Simulation summary

According to CHGNet 0.3.0 (machine-learned potential), cubic Cu in Fd-3m has a lowest zone-center optical phonon frequency (negative if imaginary) of -101.2 cm-1.

At the MACE-MPA-0 (machine-learned potential) level, orthorhombic InBAsSb in Pmm2 shows a lowest zone-center optical phonon frequency (negative if imaginary) of 60.53 cm-1.